Relaxed structures from a DFT study of Sc on Zr's site at the coherent twin boundary through the cations on (111) in ZrN (Fm-3m)

They can include metastable forms and reference structures, such as a clean host or a free molecule. Learned potentials proposed many of the starting structures, and made any amorphous part.

A guest at one site (N126ScZr125), relaxed in r2SCAN:
252
Lattice="9.7285 0 0 -4.8643 8.4252 0 0 0 37.2119" pbc="T T T"
Sc 1.621 0.936 1.269
Zr 4.859 0.937 1.277
Zr 8.113 0.937 1.277
Zr 0.003 3.739 1.277
Zr 3.24 3.739 1.277
Zr 6.486 3.745 1.272
Zr -1.625 6.558 1.277
Zr 1.621 6.553 1.269
Zr 4.867 6.558 1.277
N 0.017 1.862 2.573
N 3.225 1.862 2.573
N 6.486 1.872 2.584
N -1.622 4.681 2.584
N 1.621 4.68 2.585
N 4.864 4.681 2.584
N -3.243 7.509 2.573
N -0.001 7.489 2.585
N 3.243 7.489 2.585
Zr 0.005 0.003 3.899
Zr 3.238 0.003 3.899
Zr 1.621 2.802 3.899
Zr 4.874 2.814 3.908
Zr 8.098 2.814 3.908
Zr 0.003 5.618 3.902
Zr 3.24 5.618 3.902
Zr 6.486 5.606 3.908
Zr 1.621 8.422 3.902
N 1.621 0.936 5.254
N 4.863 0.937 5.252
N 8.108 0.937 5.252
N 0 3.743 5.252
N 3.243 3.743 5.252
N 6.486 3.745 5.265
N -1.623 6.553 5.252
N 1.621 6.553 5.256
N 4.866 6.553 5.252
Zr 0.002 1.871 6.564
Zr 3.241 1.871 6.564
Zr 6.486 1.873 6.564
Zr -1.622 4.68 6.564
Zr 1.621 4.681 6.563
Zr 4.865 4.68 6.564
Zr -3.243 7.491 6.564
Zr 0 7.489 6.563
Zr 3.242 7.489 6.563
N 0 0 7.843
N 3.243 0 7.843
N 6.486 0 7.844
N -1.621 2.808 7.842
N 1.621 2.809 7.843
N 4.864 2.808 7.842
N -3.243 5.617 7.842
N 0 5.617 7.844
N 3.243 5.617 7.844
Zr 1.621 0.936 9.245
Zr 4.864 0.936 9.245
Zr 8.107 0.936 9.245
Zr 0 3.745 9.245
Zr 3.243 3.745 9.245
Zr 6.486 3.745 9.246
Zr -1.621 6.553 9.245
Zr 1.621 6.553 9.245
Zr 4.864 6.553 9.245
N 0 0 10.647
N 3.243 0 10.647
N 6.486 0 10.647
N -1.621 2.808 10.647
N 1.621 2.809 10.647
N 4.864 2.808 10.647
N -3.243 5.617 10.647
N 0 5.617 10.647
N 3.243 5.617 10.647
Zr 0 1.872 11.927
Zr 3.243 1.872 11.927
Zr 6.486 1.872 11.927
Zr -1.621 4.681 11.927
Zr 1.621 4.681 11.928
Zr 4.864 4.681 11.927
Zr -3.243 7.489 11.927
Zr 0 7.489 11.928
Zr 3.243 7.489 11.928
N 1.621 0.936 13.236
N 4.864 0.936 13.236
N 8.107 0.936 13.236
N 0 3.744 13.236
N 3.243 3.744 13.236
N 6.486 3.745 13.235
N -1.622 6.553 13.236
N 1.621 6.553 13.236
N 4.865 6.553 13.236
Zr 0 0 14.588
Zr 3.243 0 14.588
Zr 6.486 0 14.587
Zr -1.622 2.808 14.588
Zr 1.621 2.808 14.588
Zr 4.864 2.808 14.588
Zr -3.243 5.617 14.588
Zr 0 5.617 14.587
Zr 3.243 5.617 14.587
N 0 1.872 15.909
N 3.243 1.872 15.909
N 6.486 1.872 15.909
N -1.621 4.681 15.909
N 1.621 4.681 15.91
N 4.864 4.681 15.909
N -3.243 7.489 15.909
N 0 7.489 15.91
N 3.243 7.489 15.91
Zr 1.621 0.936 17.222
Zr 4.864 0.936 17.222
Zr 8.107 0.936 17.222
Zr 0 3.744 17.222
Zr 3.243 3.744 17.222
Zr 6.486 3.745 17.222
Zr -1.622 6.553 17.222
Zr 1.621 6.553 17.222
Zr 4.865 6.553 17.222
N 0 0 18.551
N 3.243 0 18.551
N 6.486 0 18.551
N -1.622 2.809 18.551
N 1.621 2.809 18.551
N 4.864 2.809 18.551
N -3.243 5.617 18.551
N 0 5.617 18.551
N 3.243 5.617 18.551
Zr 0 1.872 19.88
Zr 3.243 1.872 19.88
Zr 6.486 1.872 19.88
Zr -1.621 4.681 19.88
Zr 1.621 4.681 19.88
Zr 4.864 4.681 19.88
Zr -3.243 7.489 19.88
Zr 0 7.489 19.88
Zr 3.243 7.489 19.88
N 1.621 0.936 21.193
N 4.864 0.936 21.193
N 8.107 0.936 21.193
N 0 3.745 21.193
N 3.243 3.745 21.193
N 6.486 3.745 21.193
N -1.621 6.553 21.193
N 1.621 6.553 21.194
N 4.864 6.553 21.193
Zr 0 0 22.514
Zr 3.243 0 22.514
Zr 6.486 0.001 22.514
Zr -1.621 2.808 22.514
Zr 1.621 2.808 22.514
Zr 4.864 2.808 22.514
Zr -3.243 5.617 22.514
Zr -0.001 5.616 22.514
Zr 3.243 5.616 22.514
N 0 1.872 23.866
N 3.243 1.872 23.866
N 6.486 1.872 23.866
N -1.621 4.681 23.866
N 1.621 4.681 23.866
N 4.864 4.681 23.866
N -3.243 7.489 23.866
N 0 7.489 23.866
N 3.243 7.489 23.866
Zr 1.621 0.936 25.174
Zr 4.864 0.936 25.175
Zr 8.107 0.936 25.175
Zr 0 3.744 25.175
Zr 3.243 3.744 25.175
Zr 6.486 3.745 25.174
Zr -1.622 6.553 25.175
Zr 1.621 6.553 25.174
Zr 4.864 6.553 25.175
N 0 0 26.455
N 3.243 0 26.455
N 6.486 0 26.455
N -1.621 2.808 26.455
N 1.621 2.808 26.455
N 4.864 2.808 26.455
N -3.243 5.617 26.455
N 0 5.617 26.455
N 3.243 5.617 26.455
Zr 0 1.872 27.857
Zr 3.243 1.872 27.857
Zr 6.486 1.872 27.857
Zr -1.622 4.681 27.857
Zr 1.621 4.681 27.857
Zr 4.864 4.681 27.857
Zr -3.243 7.489 27.857
Zr 0 7.489 27.857
Zr 3.243 7.489 27.857
N 0 0 29.26
N 3.243 0 29.26
N 6.486 0.001 29.259
N -1.621 2.808 29.259
N 1.621 2.808 29.26
N 4.864 2.808 29.259
N -3.243 5.617 29.259
N -0.001 5.616 29.259
N 3.243 5.616 29.259
Zr 1.621 0.936 30.541
Zr 4.864 0.936 30.537
Zr 8.107 0.936 30.537
Zr 0 3.744 30.537
Zr 3.243 3.744 30.537
Zr 6.486 3.745 30.54
Zr -1.622 6.553 30.537
Zr 1.621 6.553 30.536
Zr 4.865 6.553 30.537
N 0 1.873 31.848
N 3.243 1.873 31.848
N 6.486 1.872 31.847
N -1.621 4.681 31.847
N 1.621 4.68 31.847
N 4.864 4.681 31.847
N -3.243 7.488 31.848
N 0 7.489 31.847
N 3.243 7.489 31.847
Zr -0.001 0 33.201
Zr 3.243 0 33.201
Zr 6.486 0.001 33.201
Zr -1.619 2.807 33.2
Zr 1.621 2.809 33.201
Zr 4.862 2.807 33.2
Zr -3.243 5.619 33.2
Zr -0.001 5.616 33.201
Zr 3.244 5.616 33.201
N 1.621 0.936 34.52
N 4.862 0.936 34.522
N 8.109 0.936 34.522
N 0.001 3.743 34.522
N 3.242 3.743 34.522
N 6.486 3.745 34.52
N -1.622 6.555 34.522
N 1.621 6.553 34.511
N 4.865 6.555 34.522
Zr 0.003 1.871 35.836
Zr 3.24 1.871 35.836
Zr 6.486 1.87 35.832
Zr -1.62 4.682 35.832
Zr 1.621 4.687 35.825
Zr 4.862 4.682 35.832
Zr -3.243 7.492 35.836
Zr 0.006 7.486 35.825
Zr 3.237 7.486 35.825
N 0.013 0.008 37.169
N 3.23 0.008 37.169
N 6.486 0 37.159
N -1.621 2.808 37.159
N 1.621 2.793 37.169
N 4.864 2.808 37.159
N -3.243 5.617 37.159
N 0 5.617 37.159
N 3.243 5.617 37.159
